Computed values

PtPdSi (I-4m2), (100) surface, 10.1 Å film by DFT-PBEsol (remark: doubtful) -> specific surface energy 1.48 J/m²
(010) marcasite iron ditelluride surface, 9.2 Å thick by DFT-PBE (remark: doubtful: it includes the strain energy of another functional's geometry) -> specific surface energy 0.83 J/m²
(100) Hg2CdMg2S5 surface (I-4m2), 8.2 Å thick by SevenNet-l3i5+D3(BJ) (machine-learned potential) (remark: doubtful: the cells may differ in a second way, such as a distortion that only some of them made, so their differences needn't come from the stated change) -> specific surface energy 0.54 J/m²
(110) Cu2NiCo surface (Pmmm), 4.1 Å thick by DFT-r2SCAN (remark: doubtful: it includes the strain energy of another functional's geometry) -> specific surface energy 1.75 J/m²
(010) alpha-calcium hydride surface, 5.3 Å thick by PET-MAD-S 1.6+D3(BJ) (machine-learned potential) -> specific surface energy 0.89 J/m²
(001) α-zirconium monosilicide surface, 7.9 Å thick by r2SCAN+rVV10 (remark: doubtful: it includes the strain energy of another functional's geometry) -> specific surface energy 2.61 J/m²
Cs2SnBr2I4 (Imm2), (110) surface, 13.7 Å film by MACE-MPA-0 (machine-learned potential) -> specific surface energy 0.03 J/m²
(110) AlFeCo2 surface (P4/mmm), 4.0 Å thick by MACE-MPA-0 (machine-learned potential) -> specific surface energy 2.09 J/m²
(001) B1 indium nitride surface, 11.6 Å thick by LDA (VWN) (remark: doubtful: it includes the strain energy of another functional's geometry) -> specific surface energy 1.10 J/m²
ZrGeO4 (Cmmm), (010) surface, 16.7 Å film by rigid-ion Morse (force field) -> specific surface energy 2.16 J/m²
Al2CO (Ima2), (010) surface, 7.8 Å film by PET-OMat-S (machine-learned potential) -> specific surface energy 1.32 J/m²
(110) Cu2SrSb2 surface (P4/nmm), 4.5 Å thick by WC (remark: doubtful: it includes the strain energy of another functional's geometry) -> specific surface energy 0.76 J/m²
Cu2Al3 (Immm), (001) surface, 13.9 Å film by DFT-PBEsol -> specific surface energy 1.01 J/m²
Hg2MgSTe2 (Imm2), (100) surface, 6.7 Å film by DFT-PBE (remark: doubtful: it includes the strain energy of another functional's geometry) -> specific surface energy 0.23 J/m²
(10-10) AlInCu2O4 surface (P-3m1), 13.3 Å thick by DFT (LDA) (remark: doubtful: it includes the strain energy of another functional's geometry) -> specific surface energy 0.62 J/m²
CoPtCu (P3m1), (11-20) surface, 6.6 Å film by MACE-MPA-0 (machine-learned potential) -> specific surface energy 1.79 J/m²